Computed values

When K2ZnCl2Br2 (I4/mmm) (on the lattice of K2CdCl2Br2) is calculated with r2SCAN meta-GGA, the mean distance to the closest neighbouring atom is 2.779 Å and the mean distance d<sub>avg</sub> of the 6 nearest atoms from the Zn site is 2.576 Å. When tetragonal FeTa<sub>7</sub> (I4/mmm) is calculated with PBEsol+DMFT, the largest screened d-shell local moment in the paramagnetic phase is 0.275 μ_B, the max. instantaneous d moment is 1.838 μ_B and the mass enhancement factor is 1.081. We ran rVV10 on tetragonal Cu<sub>5</sub>Nb<sub>3</sub>Ti<sub>2</sub> (P4/mmm) (remark: doubtful: it includes the strain energy of another functional's geometry) and found that its E<sub>f</sub> is 0.05 eV/atom. We ran WC on rhombohedral CrLaH<sub>6</sub> (R-3m) (remark: not the ground state) and found that its highest spin magnetic moment among all atomic sites is 2.506 μ_B. When trigonal Mn<sub>2</sub>SrF<sub>6</sub> (P-31m) is calculated with DFT (PBEsol) (remark: doubtful), the hole conductivity effective mass (directional harmonic mean) is 5.451 mₑ. We ran GLLB-SC on B3 beryllium telluride (-1.2% strain applied along the [110] axis) and found that its effective mass of electrons is 0.36 mₑ. We ran r2SCAN meta-GGA on rhombohedral CaLaPS (R-3m) and found that its E<sub>f</sub> is -1.86 eV/atom. We ran r2SCAN meta-GGA on tetragonal Au<sub>5</sub>Co<sub>4</sub> (I4/mmm) (remark: doubtful) and found that its spin polarization around the Fermi energy is -63.93 %. When β-vanadium pentoxide (P2<sub>1</sub>/m) (-1% isotropic strain within the (001) plane) is calculated with rev-vdW-DF2 (remark: doubtful), the effective mass of electrons is 1.00 mₑ. We ran DFT (PBEsol) on tetragonal BiZnHf (I4/mmm) and found that its E<sub>f</sub> is -0.19 eV/atom. We ran r2SCAN meta-GGA on orthorhombic Zn<sub>2</sub>CaO<sub>3</sub> (Immm) and found that its E<sub>f</sub> is -2.05 eV/atom. We ran PET-OMat-S (machine-learned potential) on tetragonal MnNb<sub>5</sub> (P4/mmm) and found that its Hill-averaged shear modulus G<sub>H</sub> is 31.56 GPa, its Hill-averaged Young's modulus is 89.56 GPa, its C<sub>11</sub> is 274.7 GPa, its C<sub>12</sub> is 147.7 GPa, its C<sub>13</sub> is 138.8 GPa and its C<sub>33</sub> is 262.7 GPa. We ran HSE06 hybrid DFT on stannite Cu2HgGeS4 (I-42m) (-2% biaxial strain in the (110) plane) and found that its out-of-plane strain normal to (110) is 1.553 %. When tetragonal MoNb<sub>7</sub> (P4/mmm) is calculated with MS0, the density of states N(E) averaged over approximately E<sub>F</sub> ± 0.2 eV is 1.255 states/eV per atom. When cubic InFe<sub>4</sub>Ti (F-43m) (+1.6% isotropic strain within the (111) plane) is calculated with OFR2 (remark: doubtful), the net spin moment is 1.07 μ_B/atom. We ran DFT-LDA on AgAl2S4 (P-42m) and found that its C<sub>33</sub> is 68.40 GPa, its C<sub>44</sub> is 18.19 GPa and its VRH Poisson's ratio is 0.347. When Gd2CuO4 (I4/mmm) (-0.8% uniaxial strain along [100]) is calculated with DFT (PBEsol), the net spin moment is 2.00 μ_B/atom. We ran DSH on trigonal Ag<sub>2</sub>CaC<sub>2</sub>O<sub>6</sub> (P-3) and found that its calculated bandgap is 5.81 eV. When tetragonal Co<sub>2</sub>RuTa (P4/mmm) (+2.4% axial strain along [100] at fixed cross-section) is calculated with rSCAN, the density of states N(E) averaged over approximately E<sub>F</sub> ± 0.2 eV is 0.988 states/eV per atom and the average band velocity magnitude at E<sub>F</sub> is 3.290 10⁵ m/s. When rhombohedral HgCoF<sub>2</sub> (R-3m) (up-up-down-down spin configuration) is calculated with DFT (PBEsol), the net spin moment is 0.00 μ_B/atom. When Sc6RuTe2 (P-62m) (-0.75% uniaxial strain along [1-100]) is calculated with r2SCAN meta-GGA, the strain energy per atom is -1.735 meV per atom and the applied uniaxial stress (σ > 0 for tension) is 0.486 GPa. We ran rVV10 on monoclinic C<sub>6</sub>Br<sub>6</sub> (P2<sub>1</sub>/c) (+0.75% isotropic strain within the (100) plane) and found that its effective mass of electrons is 0.54 mₑ. When rhombohedral BiCaSbB<sub>2</sub>O<sub>7</sub> (R3) is calculated with SCAN, the effective mass of electrons is 0.58 mₑ. We ran HSE06 hybrid DFT on tetragonal ZnNa<sub>2</sub>SiTe<sub>4</sub> (I-4) and found that its E<sub>f</sub> is -0.61 eV/atom.